According to r2SCAN on r2SCAN+rVV10 geometries, a surface Cu atom (bonded to 9 Cu, and to Mo of the adsorbate; 0.2 Å below the adsorbate-free surface's top heavy atom) beside intact adsorbed MoCl5 on pristine copper (111) substrate (adsorption density 1.14 nm⁻²) (remark: may include a change of magnetic state) has a final-state Bader charge of Cu, including the core-hole charge of 0.39 e.